Simulation summary

| Compound | Case | Functional | Remark | Quadrupole coupling C_Q of ²H [MHz] | Field-gradient asymmetry η |
|---|---|---|---|---|---|
| amorphous InGaZnO₄ with a low mass density of 4.75 g cm⁻³ | H atom (neighbours In at 1.79 Å (which has 5 O); nearest O at 2.59 and 2.78 Å) at interstitial H (charge -1; as H on metal; nearest metals In at 1.8 Å, Ga at 2.8 Å, In at 3.1 Å, In at 3.1 Å and Zn at 3.2 Å) | HSE06 on r²SCAN geometries | such values missed their lab check, which had only other elements; a learned potential made the glass; usually not the lowest form at this charge | 0.047 | 0.06 |